First-principles data

We ran RPBE on lattice diffusion of Li in fcc Rh (remark: the same calculation in r2SCAN missed its lab check) and found that its migration barrier of the Li_Rh–V_Rh complex is 1.55 eV and its migration barrier of the Li interstitial or interstitialcy is 1.52 eV.